In$_{7}$Sb [No. 225] by r²SCAN -> Fermi-level DOS projected onto In 5s orbitals (per eV per In atom) 0.14, Fermi-level DOS projected onto In 5p orbitals (per eV per In atom) 0.25, Fermi-level DOS projected onto Sb 5s orbitals (per eV per Sb atom) 0.044, Fermi-level DOS projected onto Sb 5p orbitals (per eV per Sb atom) 0.46
Pd$_{3}$MnAs$_{2}$ [No. 2] by r²SCAN -> Fermi-level DOS projected onto Mn 3d orbitals (per eV per Mn atom) 0.56, Fermi-level DOS projected onto Pd 4d orbitals (per eV per Pd atom) 0.39, Fermi-level DOS projected onto As 4s orbitals (per eV per As atom) 0.068, Fermi-level DOS projected onto As 4p orbitals (per eV per As atom) 0.51
Al$_{10}$Os$_{2}$Yb [No. 63] by r²SCAN -> Fermi-level DOS projected onto Yb 5d orbitals (per eV per Yb atom) 0.35, Fermi-level DOS projected onto Yb 4f orbitals (per eV per Yb atom) 1.40, Fermi-level DOS projected onto Os 5d orbitals (per eV per Os atom) 0.44, Fermi-level DOS projected onto Al 3p orbitals (per eV per Al atom) 0.22
IrLa$_{4}$Te$_{3}$ [No. 13] by r2SCAN+rVV10 -> Fermi-level DOS projected onto La 5d orbitals (per eV per La atom) 0.80, Fermi-level DOS projected onto La 4f orbitals (per eV per La atom) 0.065, Fermi-level DOS projected onto Ir 5d orbitals (per eV per Ir atom) 0.11, Fermi-level DOS projected onto Te 5s orbitals (per eV per Te atom) 0.004, Fermi-level DOS projected onto Te 5p orbitals (per eV per Te atom) 0.067
In$_{3}$Zr$_{4}$ [No. 191] by r²SCAN -> Fermi-level DOS projected onto Zr 4d orbitals (per eV per Zr atom) 0.51, Fermi-level DOS projected onto In 5s orbitals (per eV per In atom) 0.010, Fermi-level DOS projected onto In 5p orbitals (per eV per In atom) 0.078
AlWZr [No. 74] by r²SCAN -> Fermi-level DOS projected onto Zr 4d orbitals (per eV per Zr atom) 1.16, Fermi-level DOS projected onto W 5d orbitals (per eV per W atom) 0.67, Fermi-level DOS projected onto Al 3p orbitals (per eV per Al atom) 0.17
AlZnHf [No. 187] by r²SCAN -> Fermi-level DOS projected onto Hf 5d orbitals (per eV per Hf atom) 0.68, Fermi-level DOS projected onto Zn 3d orbitals (per eV per Zn atom) 0.017, Fermi-level DOS projected onto Al 3p orbitals (per eV per Al atom) 0.12
In$_{3}$TiHf$_{2}$ [No. 65] by r²SCAN -> Fermi-level DOS projected onto Hf 5d orbitals (per eV per Hf atom) 0.74, Fermi-level DOS projected onto Ti 3d orbitals (per eV per Ti atom) 0.88, Fermi-level DOS projected onto In 5s orbitals (per eV per In atom) 0.018, Fermi-level DOS projected onto In 5p orbitals (per eV per In atom) 0.15
B2 ScIr [Pm-3m] by r²SCAN -> Fermi-level DOS projected onto Sc 3d orbitals (per eV per Sc atom) 0.069, Fermi-level DOS projected onto Ir 5d orbitals (per eV per Ir atom) 0.24
Al$_{2}$Pd$_{2}$Sr [No. 139] by r²SCAN -> Fermi-level DOS projected onto Sr 4d orbitals (per eV per Sr atom) 0.43, Fermi-level DOS projected onto Pd 4d orbitals (per eV per Pd atom) 0.20, Fermi-level DOS projected onto Al 3p orbitals (per eV per Al atom) 0.48
ZnFe$_{2}$Hf$_{3}$ [No. 123] by r²SCAN -> Fermi-level DOS projected onto Hf 5d orbitals (per eV per Hf atom) 0.54, Fermi-level DOS projected onto Fe 3d orbitals (per eV per Fe atom) 0.38, Fermi-level DOS projected onto Zn 3d orbitals (per eV per Zn atom) 0.019
Zn$_{2}$AuCu$_{6}$ [No. 12] by r²SCAN -> Fermi-level DOS projected onto Cu 3d orbitals (per eV per Cu atom) 0.084, Fermi-level DOS projected onto Au 5d orbitals (per eV per Au atom) 0.072, Fermi-level DOS projected onto Zn 3d orbitals (per eV per Zn atom) 0.007
Ga$_{8}$Mn$_{4}$Ca [No. 139] by r²SCAN -> Fermi-level DOS projected onto Ca 3d orbitals (per eV per Ca atom) 0.26, Fermi-level DOS projected onto Mn 3d orbitals (per eV per Mn atom) 0.70, Fermi-level DOS projected onto Ga 4s orbitals (per eV per Ga atom) 0.051, Fermi-level DOS projected onto Ga 4p orbitals (per eV per Ga atom) 0.20
NaCuScTe3 [P21/m] by r2SCAN+rVV10 -> Fermi-level DOS projected onto Cu 3d orbitals (per eV per Cu atom) 0.33, Fermi-level DOS projected onto Sc 3d orbitals (per eV per Sc atom) 0.18, Fermi-level DOS projected onto Te 5s orbitals (per eV per Te atom) 0.006, Fermi-level DOS projected onto Te 5p orbitals (per eV per Te atom) 0.50
Ga$_{3}$V$_{12}$As [No. 47] by r²SCAN -> Fermi-level DOS projected onto V 3d orbitals (per eV per V atom) 1.44, Fermi-level DOS projected onto Ga 4s orbitals (per eV per Ga atom) 0.021, Fermi-level DOS projected onto Ga 4p orbitals (per eV per Ga atom) 0.29, Fermi-level DOS projected onto As 4s orbitals (per eV per As atom) 0.019, Fermi-level DOS projected onto As 4p orbitals (per eV per As atom) 0.13
AlIrPa [No. 189] by r²SCAN -> Fermi-level DOS projected onto Pa 6d orbitals (per eV per Pa atom) 0.38, Fermi-level DOS projected onto Pa 5f orbitals (per eV per Pa atom) 0.78, Fermi-level DOS projected onto Ir 5d orbitals (per eV per Ir atom) 0.11, Fermi-level DOS projected onto Al 3p orbitals (per eV per Al atom) 0.12